[PBEsol] Sn2Ga3RhY3, (10-10)-cut slab, thickness t ≈ 12 Å (ordered-cell indices), Pb substitution at the outermost Sn sites: mean density of states in a window of roughly ±0.2 eV centred on EF = 0.561 states/eV per atom
[PET-OMAD-S+D3(BJ) (machine-learned potential)] RbCa2Cl5 in Immm: B0 = 31 GPa
[r2SCAN+D3(BJ)] ZnCd4Se2Te3 in No. 5, substitutional antimony impurity at the tellurium site (Sb_Te) (site 3 of 3), substituted fraction x = 1/9 (remark: doubtful: the moment doesn't fit the electron count, so bands are partly filled on this k-mesh): net spin magnetic moment per cell = 0.751 μB, largest single-site spin moment (m_max) = 0.172 μB
[r2SCAN+rVV10] Sn2Si5CGe6 in No. 1, neutral copper in an interstitial position (Cu_i), 28-atom supercell, elemental reference states (remark: doubtful: it includes the strain energy of another functional's geometry): ΔEf = 0.20 eV
[PBEsol] Na2RbH3 in No. 71: volume = 17.8 Å³/atom
[r2SCAN+rVV10] ZnCdSi2As4 in No. 82, substitutional thallium impurity at the cadmium site (Tl_Cd), substituted fraction x = 1/5 (remark: doubtful: it includes the strain energy of another functional's geometry): substitution energy E_sub = 1.67 eV
[HSE06] AlAgMo3Nb3 in No. 146, neutral silver vacancy (V_Ag), 32-atom supercell, elemental reference states (remark: doubtful: it includes the strain energy of another functional's geometry): ΔEf = 2.01 eV
[PBEsol] Hf4CN3 in P4/mmm, (110) surface, 11.3 Å film: mean density of states in a window of roughly ±0.2 eV centred on EF = 0.279 states/eV per atom
[SevenNet-0 (machine-learned potential)] WTi8CrC10 in C2/m, neutral Ti vacancy (site 2 of 4), 40-atom cell, from the pure elements: ΔEf = 6.88 eV
[LDA] PtY8Se3S4 in No. 166, neutral selenium vacancy (V_Se), 32 atoms per supercell: mean density of states in a window of roughly ±0.4 eV centred on EF = 0.508 states/eV per atom
[r2SCAN] HgAg2GeTe3S in No. 1: me* = 0.06 m_e
[PBEsol] AlInPSb in No. 156, neutral antisite aluminum on the antimony sublattice (Al_Sb), 36 atoms per supercell: mean density of states in a window of roughly ±0.4 eV centred on EF = 0.144 states/eV per atom
[HSEsol] Al2PdPt8 in No. 2, neutral aluminum vacancy (V_Al), 33 atoms per supercell: mean density of states in a window of roughly ±0.4 eV centred on EF = 0.540 states/eV per atom
[vdW-DF-cx] Zr3O in No. 167: mean density of states in a window of roughly ±0.2 eV centred on EF = 0.449 states/eV per atom
[PBEsol] Al8TaTi3 in No. 38, substitutional silver impurity at the titanium site (Ag_Ti) (site 1 of 3), substituted fraction x = 1/9: mean density of states in a window of roughly ±0.4 eV centred on EF = 0.437 states/eV per atom
[LDA] In2Rh in No. 225, (111)-oriented surface, 10.9 Å thick: mean density of states in a window of roughly ±0.2 eV centred on EF = 0.569 states/eV per atom
[r2SCAN] ordered Mn3Ge0.5Sn0.5 in No. 200: volume = 16.0 Å³/atom
[PBEsol+DMFT] Ni5Pd2Co in No. 71: largest long-lived d-shell local moment in the paramagnetic state = 1.398 μB, largest instantaneous d-electron local moment = 1.802 μB, ratio of the quasiparticle effective mass to the band mass = 2.805
[LDA] Bi4Rh15NiMg20 in No. 107: mean density of states in a window of roughly ±0.4 eV centred on EF = 0.555 states/eV per atom
[r2SCAN+SOC] TaYN2 in No. 194, (11-20)-oriented surface, 7.9 Å thick: computed Eg = 0.00 eV
[WC] Sn4AgMg5 in No. 123: mean density of states in a window of roughly ±0.2 eV centred on EF = 0.379 states/eV per atom
[SG4] Ca3ScAu4 in P4/mmm, Zn substituting for Au (14-fold site), 1 in 16 (remark: doubtful): mean density of states in a window of roughly ±0.4 eV centred on EF = 0.609 states/eV per atom
[HSE06] SnGeSi in No. 119, substitutional carbon impurity at the germanium site (C_Ge), C doping level: 10%: computed widest band gap in the vicinity of the Fermi level = 0.626 eV, computed occupied-unoccupied gap = 0.626 eV
[PET-OMAD-S+D3(BJ) (machine-learned potential)] BeZn2S3 in Imm2, (010) surface, 5.5 Å film: surface energy γ = 0.90 J m-2
[r2SCAN+D3(BJ)] GaIn5Se3S3 in No. 156: lattice parameter along the a axis = 3.901 Å, c = 24.67 Å
[r2SCAN+D3(BJ)] TaY4N5 in No. 79 (remark: doubtful: it includes the strain energy of another functional's geometry): formation enthalpy = -1.86 eV atom⁻¹
[SevenNet-0 (machine-learned potential)] HCoOCl in P63mc, (11-20) surface, 4.9 Å film: surface energy γ = 0.28 J m-2
[HSE06] Ru2CuAl3 in Pmma, (100) surface, 10.4 Å film: workfunction = 4.77 eV
[PBEsol+D3] Zn12Mg4S4Te11I in No. 8 (remark: doubtful): largest single-site spin moment (m_max) = 0.056 μB
[r2SCAN] TiMoN2 in P-3m1, O substituting for N, 1 in 18: lattice parameter along the a axis = 2.860 Å, c = 5.558 Å, mean distance between the dopant and its 6 nearest neighbours = 2.204 Å, relative change in mean atomic volume = 0.071 %
[HSE06] KBPO4F in Cc, neutral P vacancy, 48-atom cell, from the pure elements: ΔEf = 12.21 eV
[HSE06+D3] PtSnS2Se2 in No. 12, 2D slab, 2-layer (remark: doubtful): computed direct band gap = 2.063 eV